First-principles data

Formula & Space group & Method & Mean atomic volume [Å3/atom] \\
\hline
CrAuF3 & P1, No. 1 & r2SCAN+U & 13 \\
Ni5Hf2N & Cmcm, No. 63 & r2SCAN meta-GGA & 12 \\
GaSb3O6 & P63/mcm, No. 193 & r2SCAN+rVV10 & 20 \\
CoFeYB2 & I-4m2, No. 119 & r2SCAN meta-GGA & 12 \\
Fe5Ti4Gd & P4/mmm, No. 123 & r2SCAN meta-GGA & 15 \\
In2MgSiN4 & P21, No. 4 & r2SCAN meta-GGA & 13 \\
RbKAgO(NO3) & Pca21 & r2SCAN meta-GGA & 18 \\
ZnRb5GeBr3 & P21/m, No. 11 & r2SCAN meta-GGA & 39 \\